DFT results

an extra K atom in amorphous Ru72B28, relaxed from the largest voids, mean over sites | DFT (r2SCAN) (remark: a learned potential made the glass) | Bader effective charge of K at the easiest hop's saddle, positive for electron loss 0.56 e | volume assigned to potassium by Bader partitioning at the transition state of the lowest-activation-energy hop 12.8 Å3 | magnetic moment on K at the transition state for the lowest-energy-barrier hop 0 μB | nearest-neighbor distance of K at the saddle point of the lowest-barrier hop 2.48 angstrom
additional potassium atom in the amorphous Cu50Ta50 matrix, relaxed from the largest voids, mean over sites | DFT (r2SCAN) (remark: a learned potential made the glass) | Bader effective charge of K at the easiest hop's saddle, positive for electron loss 0.52 e | volume assigned to potassium by Bader partitioning at the transition state of the lowest-activation-energy hop 13.8 Å3 | magnetic moment on K at the transition state for the lowest-energy-barrier hop 0 μB | nearest-neighbor distance of K at the saddle point of the lowest-barrier hop 2.56 angstrom